DFT results

Crystal; Space group; Functional; Result
HfZr₂VTe₈ (hafnium zirconium vanadium telluride); C2/m, no. 12; r2SCAN+rVV10; formation energy -0.87 eV per atom
Al5As2Sb3; R-3m; r2SCAN; "cell parameter a 3.845 Å; cell length c 49.95 Å; density ρ 5.063 g/cc; mean nearest-neighbor separation 2.723 Å; minimum first-shell coordination distance d_min of Al 2.642 Å; distance from Al to its farthest first-shell neighbor 2.899 Å"